compound & space group & method & E_f [eV/atom] \\
\hline
magnesium titanium oxide Mg2TiO3 & No. 164 & r2SCAN & -2.80 \\